| Crystal | Space group | System | Functional | Remark | Near-Fermi-level density of states (DOS, window half-width ≈ 0.2 eV) [states/eV per atom] |
|---|---|---|---|---|---|
| Mg3In2Ga | - | (010) film, about 14 Å thick ({110} on the underlying tetragonal axes) | HSE06 | doubtful | 0.348 |
| Cu3In2 | P-3m1 | (0001) surface, 21.5 Å film | HSE06 | doubtful | 0.243 |
| (112̄0) CaCuAs surface | P6̄m2 | 6.1 Å film | r²SCAN | - | 0.116 |
| La₃Zn₂ | I4/mmm | - | HISS | - | 0.647 |